We ran PET-OMat-S (machine-learned potential) on Ru4Co2NiAl7 (space group C2/m) (remark: without LO-TO splitting) and found that its highest optical phonon frequency at Γ is 366 cm^-1. We ran DFT (PBEsol) on triclinic ordered BaZnSe1.5S0.5 (space group P1, #1) and found that its calculated band gap is 1.87 eV. We ran WC on tetragonal Zn3Sr2Ge5 (space group P-4m2, #115) (remark: doubtful: it includes the strain energy of another functional's geometry) and found that its formation energy is -0.28 eV atom⁻¹. When rhombohedral Al2In3N2As3 (space group R3m, #160) (+2.4% isotropic strain within the (0001) plane) is calculated with DFT (r2SCAN), the a-axis lattice constant is 3.965 angstrom, the c-axis length is 47.04 angstrom, the density ρ is 5.065 g/cm3, the nearest-neighbor distance averaged over all atoms is 2.270 angstrom, the smallest first-neighbour distance of indium is 2.153 angstrom and the longest center-to-vertex distance in the In coordination polyhedron is 2.603 angstrom. When cubic OsMoTa2 (space group Fm-3m, #225) (+3% isotropic strain within the (111) plane) is calculated with BEEF-vdW, the cell volume per atom is 17.1 Å³/atom. When Cu2HgGeS2Se2 (space group Fmm2) is calculated with PBEsol+D3(BJ) (remark: doubtful: the gap is so narrow that the bands may be crossed or inverted), the calculated direct band gap is 0.092 eV. We ran DFT (PBEsol) on tetragonal InPt2U2 (space group P4/mbm, #127) (remark: not the ground state) and found that its mean density of states in a window of roughly ±0.2 eV centred on E_F is 2.635 states/eV per atom, its spin polarization ratio near the Fermi energy is 67.52 % and its largest local magnetic moment (spin contribution) is 1.536 μ_B. We ran hybrid DFT (HSE06) on rhombohedral Hf3CrSc3N8 (space group R-3m, #166) and found that its net magnetic moment μ is 0.20 μ_B/atom. We ran GW (G₀W₀@r2SCAN) on rhombohedral cadmium iodide (space group R-3m, #166) and found that its calculated band gap is 3.65 eV. In the lab, CdI2 (phase not stated) shows a band gap of 3.5 eV. When rhombohedral Sn6AuCu3 (space group R-3m, #166) (cell parameters taken from Pd3AuSn6) is calculated with DFT (r2SCAN), the nearest-neighbor distance averaged over all atoms is 2.755 angstrom and the mean distance between the copper site and the 8 closest atoms is 2.790 angstrom. When LaIrFeB2 (space group I-4m2) (on the lattice of ScIrFeB2) is calculated with DFT (PBEsol), the mean density of states in a window of roughly ±0.2 eV centred on E_F is 0.563 states/eV per atom. When tetragonal dihafnium silicide (space group I4/mcm, #140) is calculated with DFT (r2SCAN), the formation energy is -0.79 eV atom⁻¹. In the lab, it shows a formation enthalpy of -190 kJ/mol, or -0.65 eV/atom (298 K). We ran TASK on hexagonal lanthanum oxide (+3.6% shear, axes [0001] and [1-100]) (remark: doubtful) and found that its conduction-band effective mass is 1.53 m_e. We ran hybrid DFT (HSE06) on Rb2PtBrCl2I (space group Amm2) (remark: doubtful) and found that its reciprocal of the direction-averaged inverse hole effective mass is 2.126 m_e. When cubic AlTlCs2Cl6 (space group Fm-3m, #225) (+0.75% isotropic strain within the (111) plane) is calculated with hybrid DFT (HSE06), the calculated direct band gap is 5.247 eV, the reciprocal of the direction-averaged inverse hole effective mass is 1.223 m_e, the strain energy per atom is 0.197 meV/atom and the average of the two in-plane principal stresses (tension taken as positive) is 0.176 GPa. We ran DFT (PBEsol) on LaY3Si4 (space group Cm) (Cm order with 44% unlike pairs) and found that its mean density of states in a window of roughly ±0.4 eV centred on E_F is 0.606 states/eV per atom and its configurational energy relative to the ordered Amm2 structure containing 39% unlike pairs is -7.317 meV/atom.